DFT results

Calculations on a Cu_i center in rutile tin dioxide (charge +2, 1 unpaired electron) with r2SCAN yield a distance from Cu to O (the 2 nearest O) of 1.85 Å, a stretching force constant between Cu and O (the 2 nearest O) of 14.1 eV/Å², a distance from Cu to O (the 3rd to 6th nearest O) of 2.21 Å and a stretching force constant between Cu and O (the 3rd to 6th nearest O) of 1.1 eV/Å².